First-principles data

According to DD-PBE0 on HSE06 geometries, the gallium-vacancy pair ($\mathrm{Ga_{Al}}$–$\mathrm{V_{Al}}$) in wurtzite aluminum nitride (charge 0, spin 3/2, about Cs symmetry, nucleus: Al with 4 N at 1.86 to 1.89 Å, 1.86 Å from the atom with the most spin, mean of 2 alike, the higher in isotropic coupling's size of 2 such) (remark: the isotropic part lacks core polarization) has an isotropic ²⁷Al HFCC of -8.53 MHz and a b(²⁷Al) = (A$_{∥}$ − A$_{iso}$)/2 of 0.39 MHz.